Simulation summary

With r2SCAN, we obtain for PbHgBr4 in C2/m an average electron effective mass of 0.56 m_e.
With r2SCAN, we obtain for LiAl7Si2N10 in P21 an average electron effective mass of 0.36 m_e.
Calculations on antimony telluroiodide in F-43m with r²SCAN+rVV10 yield an average electron effective mass of 0.40 m_e.
Calculations on Na3PbSb3Te7 in R3 with r²SCAN+rVV10 yield an average electron effective mass of 0.24 m_e.